K2CoTiS4 in Fddd
functional: r²SCAN+rVV10
electron effective mass: 2.20 m_e

KYMgS3 in P21/m
functional: r²SCAN+rVV10
electron effective mass: 0.68 m_e

Li4SeS in #123
functional: r2SCAN meta-GGA
electron effective mass: 0.39 m_e

Li2ZnSnO4 in #7
functional: r2SCAN meta-GGA
electron effective mass: 0.40 m_e

RbH5 in #12
functional: r2SCAN meta-GGA
electron effective mass: 0.51 m_e

NiRhNbO6 in #102
functional: r²SCAN+U
electron effective mass: 3.70 m_e

RbHgSbSe3 in P21/c
functional: r²SCAN+rVV10
electron effective mass: 0.32 m_e

K2CmF6 in #71
functional: r2SCAN meta-GGA
electron effective mass: 7.70 m_e

Ba2CrO5 in C2/m
functional: r2SCAN meta-GGA
electron effective mass: 11.00 m_e

TlAgTe in #62
functional: r²SCAN+rVV10
electron effective mass: 0.23 m_e

pyrite-type CdSe2 in #205
functional: r²SCAN+rVV10
electron effective mass: 0.55 m_e

C12H12BiI3N2 in #2
functional: r²SCAN+rVV10
electron effective mass: 1.50 m_e

MnNbO3 in #2
functional: r²SCAN+U
electron effective mass: 2.20 m_e

Ba2NpCl8 in #12
functional: r²SCAN+rVV10
electron effective mass: 15.00 m_e

RbK3Ag2As2 in #6
functional: r²SCAN+rVV10
electron effective mass: 0.41 m_e

SrPdCl6 in #166
functional: r²SCAN+rVV10
electron effective mass: 0.41 m_e